DFT results

[rev-vdW-DF2 on r²SCAN+rVV10 geometries] a-ZrSiO4, one He atom, at one cell's lowest site, centred 2.53 Å from the nearest atom of the undisturbed glass, closest contact He to O 2.56 Å (remark: not checked against measurements; a learned potential made the glass): solution energy (relative to the free gas, negative if bound) = 0.06 eV
[RPBE on r²SCAN geometries] vanadium aluminum carbide (P6_3/mmc), Si-for-Al substitution (remark: not checked against measurements): defect formation energy of dissolved Si, chemical potentials fixed by bulk Si and bulk Al = 0.02 eV
[PBE0-D3(BJ) on r²SCAN+rVV10 geometries] hydrogenated amorphous SiCN with 21 atomic percent hydrogen (simulated as Si46N32C26H28), one HCl molecule, at one cell's lowest site, centred 2.45 Å from the nearest atom of the undisturbed glass, closest contact H to N 1.73 Å (remark: not checked against measurements; the glass is a bond-switching model; bonds of the glass change; for the intact gas, which may also react with the glass; counted from a lower form of the glass): solution energy (relative to the free gas, negative if bound) = -0.59 eV
[r²SCAN+rVV10 on r²SCAN geometries] Cu dissolved interstitially in low-k organosilicate glass (SiCOH) with two CH3 groups for every three Si, charge 0, mean over cells' lowest sites (remark: not checked against measurements; the glass is a bond-switching model): E_sol vs. bulk Cu = 3.44 eV, E_sol vs. isolated Cu atom = -0.69 eV
[DD-PBE0 on r²SCAN geometries] interstitial Mo atom in organosilicate glass (SiCOH) with CH3:Si = 1:1, charge +1, Fermi level at mid-gap, mean over cells' lowest sites (remark: not checked against measurements; the glass is a bond-switching model): E_sol vs. isolated Mo atom = -1.09 eV
[PBEsol on r²SCAN geometries] interstitial Na in amorphous Ru50Ta50, relaxed from the largest voids, mean over sites (remark: not checked against measurements; a learned potential made the glass): E_sol vs. bulk Na = 2.84 eV, solution energy at the transition state of the lowest-barrier hop (bulk Na reference) = 4.50 eV
[r²SCAN+rVV10] amorphous organosilicate dielectric (SiCOH) containing one -CH3 group per silicon atom (simulated as Si22C22O33H66), one HF molecule, at one cell's lowest site, centred 1.72 Å from the nearest atom of the undisturbed glass, closest contact H to O 1.62 Å (remark: not checked against measurements; the glass is a bond-switching model): solution energy (relative to the free gas, negative if bound) = -0.53 eV, ZPE correction to the solution energy = 0.07 eV
[PBE0-D3(BJ) on r²SCAN+rVV10 geometries] amorphous SiO2 of low density, one CH4 molecule, at one cell's lowest site, centred 3.25 Å from the nearest atom of the undisturbed glass, closest contact H to O 2.67 Å (remark: not checked against measurements; the glass is a bond-switching model): solution energy (relative to the free gas, negative if bound) = -0.30 eV
[HSE06 on r²SCAN geometries] interstitial Mo in amorphous La2O3, charge +3, Fermi level at mid-gap, mean over cells' lowest sites (remark: not checked against measurements; a learned potential made the glass; the glass settled further in some cells; this method may prefer other sites): E_sol vs. isolated Mo atom = -5.48 eV
[r²SCAN+rVV10 on rescaled r²SCAN geometries] purple gold (Fm-3m), V_Al–Cl complex, Cl next to 4 Au and 6 Al, including the vacancy's formation, Cl taken from HCl with release of H2, removed Al referred to the pure element (remark: not checked against measurements): solution energy without ZPE correction = 2.74 eV, ZPE-corrected solution energy (ZPE from r2SCAN) = 2.72 eV
[r²SCAN+rVV10 on r²SCAN geometries] Be_i in a-SiCN:H ([H] = 39 at.%), charge 0, mean over cells' lowest sites (remark: not checked against measurements; the glass is a bond-switching model): E_sol vs. bulk Be = -0.25 eV, E_sol vs. isolated Be atom = -4.14 eV
[r²SCAN on r²SCAN+rVV10 geometries] hydrogenated silicon nitride glass (SiN:H, H atomic fraction 20%) represented by Si44N62H26, one CO molecule, at one cell's lowest site, centred 2.07 Å from the nearest atom of the undisturbed glass, closest contact C to H 2.00 Å (remark: not checked against measurements; the glass is a bond-switching model; for the intact gas, which may also react with the glass): solution energy (relative to the free gas, negative if bound) = 0.51 eV